Calculated properties

Task: estimate the r²SCAN shifted to the HSE06 gap result for Rb2LiBO3 in C2.
Answer: direct absorption edge (α = 1 μm⁻¹) 6.19 eV, calculated excess of the optical onset over the energy gap 0.95 eV, direct absorption edge (α = 10 μm⁻¹) 7.37 eV, coefficient of direct absorption for 589 nm light 0.00 per μm and η_max of an ideal 0.5 μm thick solar cell (direct transitions only) 0.0 %

Q: What does r²SCAN+U shifted to the HSE06 gap give for Fe2Cr(PO4)3 in R-3c?
A: The direct absorption edge (α = 1 μm⁻¹) is 4.10 eV, the calculated excess of the optical onset over the energy gap is 0.07 eV, the direct absorption edge (α = 10 μm⁻¹) is 4.34 eV, the coefficient of direct absorption for 589 nm light is 0.00 per μm and the η_max of an ideal 0.5 μm thick solar cell (direct transitions only) is 0.0 %.

Task: estimate the r²SCAN+rVV10 shifted to the HSE06 gap result for the rubidium thallium mercury bromide Rb2Tl2HgBr6 in C2/m.
Answer: direct absorption edge (α = 1 μm⁻¹) 2.97 eV, calculated excess of the optical onset over the energy gap 0.20 eV, direct absorption edge (α = 10 μm⁻¹) 3.26 eV, coefficient of direct absorption for 589 nm light 0.00 per μm and η_max of an ideal 0.5 μm thick solar cell (direct transitions only) 5.1 %

Q: What does r²SCAN shifted to the HSE06 gap give for Ac3O4I in P4/mmm?
A: The direct absorption edge (α = 1 μm⁻¹) is 4.29 eV, the calculated excess of the optical onset over the energy gap is 0.44 eV, the direct absorption edge (α = 10 μm⁻¹) is 5.45 eV, the coefficient of direct absorption for 589 nm light is 0.00 per μm and the η_max of an ideal 0.5 μm thick solar cell (direct transitions only) is 0.0 %.

Q: What does r²SCAN+U shifted to the HSE06 gap give for Na3Mo(PO4)2 in P-3m1?
A: The direct absorption edge (α = 1 μm⁻¹) is 4.03 eV, the calculated excess of the optical onset over the energy gap is 0.47 eV, the direct absorption edge (α = 10 μm⁻¹) is 4.19 eV, the coefficient of direct absorption for 589 nm light is 0.00 per μm and the η_max of an ideal 0.5 μm thick solar cell (direct transitions only) is 0.1 %.

Q: What does r²SCAN+U shifted to the HSE06 gap give for SrCo(CO3)2 in P-1?
A: The direct absorption edge (α = 1 μm⁻¹) is 5.28 eV, the calculated excess of the optical onset over the energy gap is 0.51 eV, the direct absorption edge (α = 10 μm⁻¹) is 6.79 eV, the coefficient of direct absorption for 589 nm light is 0.00 per μm and the η_max of an ideal 0.5 μm thick solar cell (direct transitions only) is 0.0 %.

Q: What does r²SCAN+rVV10 shifted to the HSE06 gap give for the thallium silver strontium bromide TlAgSr2Br6 in R3?
A: The direct absorption edge (α = 1 μm⁻¹) is 4.53 eV, the calculated excess of the optical onset over the energy gap is 0.29 eV, the direct absorption edge (α = 10 μm⁻¹) is 4.74 eV, the coefficient of direct absorption for 589 nm light is 0.00 per μm and the η_max of an ideal 0.5 μm thick solar cell (direct transitions only) is 0.0 %.

Q: What does r²SCAN+rVV10 shifted to the HSE06 gap give for C13H18N2O2S in P-1?
A: The direct absorption edge (α = 1 μm⁻¹) is 4.68 eV, the calculated excess of the optical onset over the energy gap is 0.05 eV, the direct absorption edge (α = 10 μm⁻¹) is 4.83 eV, the coefficient of direct absorption for 589 nm light is 0.00 per μm and the η_max of an ideal 0.5 μm thick solar cell (direct transitions only) is 0.0 %.

Task: estimate the r²SCAN shifted to the HSE06 gap result for SrLaTcN4 in P21/m.
Answer: direct absorption edge (α = 1 μm⁻¹) 3.01 eV, calculated excess of the optical onset over the energy gap 0.16 eV, direct absorption edge (α = 10 μm⁻¹) 3.40 eV, coefficient of direct absorption for 589 nm light 0.00 per μm and η_max of an ideal 0.5 μm thick solar cell (direct transitions only) 4.6 %

Task: estimate the r²SCAN+rVV10 shifted to the HSE06 gap result for C12H32N2O9 in C2.
Answer: direct absorption edge (α = 1 μm⁻¹) 6.96 eV, calculated excess of the optical onset over the energy gap 0.18 eV, direct absorption edge (α = 10 μm⁻¹) 7.93 eV, coefficient of direct absorption for 589 nm light 0.00 per μm and η_max of an ideal 0.5 μm thick solar cell (direct transitions only) 0.0 %

Q: What does r²SCAN+rVV10 shifted to the HSE06 gap give for the cesium zinc bromide Cs2ZnBr4 in P21/m?
A: The direct absorption edge (α = 1 μm⁻¹) is 5.10 eV, the calculated excess of the optical onset over the energy gap is 0.09 eV, the direct absorption edge (α = 10 μm⁻¹) is 5.79 eV, the coefficient of direct absorption for 589 nm light is 0.00 per μm and the η_max of an ideal 0.5 μm thick solar cell (direct transitions only) is 0.0 %.

Task: estimate the r²SCAN+U shifted to the HSE06 gap result for Na4CoO4 in P-1.
Answer: direct absorption edge (α = 1 μm⁻¹) 3.35 eV, calculated excess of the optical onset over the energy gap 0.11 eV, direct absorption edge (α = 10 μm⁻¹) 3.52 eV, coefficient of direct absorption for 589 nm light 0.00 per μm and η_max of an ideal 0.5 μm thick solar cell (direct transitions only) 2.0 %

Task: estimate the r²SCAN shifted to the HSE06 gap result for the barium neodymium copper oxide BaNd2CuO5 in P4/mbm (remark: 4f levels left out).
Answer: direct absorption edge (α = 1 μm⁻¹) 3.89 eV, calculated excess of the optical onset over the energy gap 0.30 eV, direct absorption edge (α = 10 μm⁻¹) 4.36 eV, coefficient of direct absorption for 589 nm light 0.00 per μm and η_max of an ideal 0.5 μm thick solar cell (direct transitions only) 0.1 %

Task: estimate the r²SCAN+rVV10 shifted to the HSE06 gap result for C9H6O8Pb2 in P-1.
Answer: direct absorption edge (α = 1 μm⁻¹) 4.20 eV, calculated excess of the optical onset over the energy gap 0.05 eV, direct absorption edge (α = 10 μm⁻¹) 4.45 eV, coefficient of direct absorption for 589 nm light 0.00 per μm and η_max of an ideal 0.5 μm thick solar cell (direct transitions only) 0.0 %

Task: estimate the r²SCAN shifted to the HSE06 gap result for the thallium bismuth indium oxide TlBi2InO6 in R3.
Answer: direct absorption edge (α = 1 μm⁻¹) 3.42 eV, calculated excess of the optical onset over the energy gap 0.15 eV, direct absorption edge (α = 10 μm⁻¹) 3.70 eV, coefficient of direct absorption for 589 nm light 0.00 per μm and η_max of an ideal 0.5 μm thick solar cell (direct transitions only) 1.5 %

Task: estimate the r²SCAN shifted to the HSE06 gap result for the lanthanum zinc oxide La4Zn3O9 in Pnma.
Answer: direct absorption edge (α = 1 μm⁻¹) 4.62 eV, calculated excess of the optical onset over the energy gap 1.18 eV, direct absorption edge (α = 10 μm⁻¹) 5.59 eV, coefficient of direct absorption for 589 nm light 0.00 per μm and η_max of an ideal 0.5 μm thick solar cell (direct transitions only) 0.1 %

Q: What does r²SCAN+U shifted to the HSE06 gap give for NaFe(SeO3)2 in Pnma?
A: The direct absorption edge (α = 1 μm⁻¹) is 3.42 eV, the calculated excess of the optical onset over the energy gap is 0.04 eV, the direct absorption edge (α = 10 μm⁻¹) is 3.69 eV, the coefficient of direct absorption for 589 nm light is 0.00 per μm and the η_max of an ideal 0.5 μm thick solar cell (direct transitions only) is 1.6 %.

Q: What does r²SCAN+rVV10 shifted to the HSE06 gap give for KBN2H6 in P21?
A: The direct absorption edge (α = 1 μm⁻¹) is 6.04 eV, the calculated excess of the optical onset over the energy gap is 0.05 eV, the direct absorption edge (α = 10 μm⁻¹) is 6.51 eV, the coefficient of direct absorption for 589 nm light is 0.00 per μm and the η_max of an ideal 0.5 μm thick solar cell (direct transitions only) is 0.0 %.

Q: What does r²SCAN+U shifted to the HSE06 gap give for the sodium aluminum chromium oxide Na4AlCr3O8 in R-3m?
A: The direct absorption edge (α = 1 μm⁻¹) is 5.23 eV, the calculated excess of the optical onset over the energy gap is 0.26 eV, the direct absorption edge (α = 10 μm⁻¹) is 5.50 eV, the coefficient of direct absorption for 589 nm light is 0.00 per μm and the η_max of an ideal 0.5 μm thick solar cell (direct transitions only) is 0.0 %.

Q: What does r²SCAN+rVV10 shifted to the HSE06 gap give for Ag2ZnBr2Cl2 in Pmn21?
A: The direct absorption edge (α = 1 μm⁻¹) is 3.71 eV, the calculated excess of the optical onset over the energy gap is 0.15 eV, the direct absorption edge (α = 10 μm⁻¹) is 4.96 eV, the coefficient of direct absorption for 589 nm light is 0.00 per μm and the η_max of an ideal 0.5 μm thick solar cell (direct transitions only) is 0.6 %.

Task: estimate the r²SCAN shifted to the HSE06 gap result for the strontium indium fluoride Sr2InF7 in P21/c.
Answer: direct absorption edge (α = 1 μm⁻¹) 7.55 eV, calculated excess of the optical onset over the energy gap 0.08 eV, direct absorption edge (α = 10 μm⁻¹) 8.25 eV, coefficient of direct absorption for 589 nm light 0.00 per μm and η_max of an ideal 0.5 μm thick solar cell (direct transitions only) 0.0 %

Q: What does r²SCAN+rVV10 shifted to the HSE06 gap give for Li(NH3)2NH2 in C2221?
A: The direct absorption edge (α = 1 μm⁻¹) is 4.50 eV, the calculated excess of the optical onset over the energy gap is 0.31 eV, the direct absorption edge (α = 10 μm⁻¹) is 6.10 eV, the coefficient of direct absorption for 589 nm light is 0.00 per μm and the η_max of an ideal 0.5 μm thick solar cell (direct transitions only) is 0.0 %.

Q: What does r²SCAN+rVV10 shifted to the HSE06 gap give for C11H10N2O in Cc?
A: The direct absorption edge (α = 1 μm⁻¹) is 4.68 eV, the calculated excess of the optical onset over the energy gap is 0.10 eV, the direct absorption edge (α = 10 μm⁻¹) is 4.68 eV, the coefficient of direct absorption for 589 nm light is 0.00 per μm and the η_max of an ideal 0.5 μm thick solar cell (direct transitions only) is 0.0 %.

Task: estimate the r²SCAN+rVV10 shifted to the HSE06 gap result for NH4NO3 phase II.
Answer: direct absorption edge (α = 1 μm⁻¹) 5.63 eV, calculated excess of the optical onset over the energy gap 0.45 eV, direct absorption edge (α = 10 μm⁻¹) 6.85 eV, coefficient of direct absorption for 589 nm light 0.00 per μm and η_max of an ideal 0.5 μm thick solar cell (direct transitions only) 0.0 %

Task: estimate the r²SCAN shifted to the HSE06 gap result for LuGaTeO6 in P312.
Answer: direct absorption edge (α = 1 μm⁻¹) 5.28 eV, calculated excess of the optical onset over the energy gap 0.23 eV, direct absorption edge (α = 10 μm⁻¹) 5.91 eV, coefficient of direct absorption for 589 nm light 0.00 per μm and η_max of an ideal 0.5 μm thick solar cell (direct transitions only) 0.0 %

Task: estimate the r²SCAN shifted to the HSE06 gap result for Rb2Bi(IO3)5 in Aem2.
Answer: direct absorption edge (α = 1 μm⁻¹) 4.40 eV, calculated excess of the optical onset over the energy gap 0.12 eV, direct absorption edge (α = 10 μm⁻¹) 4.67 eV, coefficient of direct absorption for 589 nm light 0.00 per μm and η_max of an ideal 0.5 μm thick solar cell (direct transitions only) 0.0 %

Q: What does r²SCAN shifted to the HSE06 gap give for TmMo2SbO9 in C2/c (remark: 4f levels left out)?
A: The direct absorption edge (α = 1 μm⁻¹) is 4.32 eV, the calculated excess of the optical onset over the energy gap is 0.12 eV, the direct absorption edge (α = 10 μm⁻¹) is 4.55 eV, the coefficient of direct absorption for 589 nm light is 0.00 per μm and the η_max of an ideal 0.5 μm thick solar cell (direct transitions only) is 0.0 %.

Task: estimate the r²SCAN+rVV10 shifted to the HSE06 gap result for C30H30CoF6N6O2 in P-1.
Answer: direct absorption edge (α = 1 μm⁻¹) 4.24 eV, calculated excess of the optical onset over the energy gap 0.68 eV, direct absorption edge (α = 10 μm⁻¹) 4.29 eV, coefficient of direct absorption for 589 nm light 0.00 per μm and η_max of an ideal 0.5 μm thick solar cell (direct transitions only) 0.1 %

Task: estimate the r²SCAN shifted to the HSE06 gap result for the strontium lanthanum plutonium oxide Sr2LaPuO6 in P21/c.
Answer: direct absorption edge (α = 1 μm⁻¹) 3.97 eV, calculated excess of the optical onset over the energy gap 0.78 eV, direct absorption edge (α = 10 μm⁻¹) 5.01 eV, coefficient of direct absorption for 589 nm light 0.00 per μm and η_max of an ideal 0.5 μm thick solar cell (direct transitions only) 0.5 %

Task: estimate the r²SCAN+rVV10 shifted to the HSE06 gap result for the indium gallium tin fluoride InGaSnF6 in P3m1.
Answer: direct absorption edge (α = 1 μm⁻¹) 4.01 eV, calculated excess of the optical onset over the energy gap 0.13 eV, direct absorption edge (α = 10 μm⁻¹) 4.35 eV, coefficient of direct absorption for 589 nm light 0.00 per μm and η_max of an ideal 0.5 μm thick solar cell (direct transitions only) 0.0 %

Task: estimate the r²SCAN shifted to the HSE06 gap result for the lanthanum bismuth oxide LaBiO3 in Pnma.
Answer: direct absorption edge (α = 1 μm⁻¹) 4.28 eV, calculated excess of the optical onset over the energy gap 0.43 eV, direct absorption edge (α = 10 μm⁻¹) 4.46 eV, coefficient of direct absorption for 589 nm light 0.00 per μm and η_max of an ideal 0.5 μm thick solar cell (direct transitions only) 0.0 %

Q: What does r²SCAN+rVV10 shifted to the HSE06 gap give for C8H12CuN6O4 in P-1?
A: The direct absorption edge (α = 1 μm⁻¹) is 3.68 eV, the calculated excess of the optical onset over the energy gap is 0.16 eV, the direct absorption edge (α = 10 μm⁻¹) is 3.73 eV, the coefficient of direct absorption for 589 nm light is 0.00 per μm and the η_max of an ideal 0.5 μm thick solar cell (direct transitions only) is 0.6 %.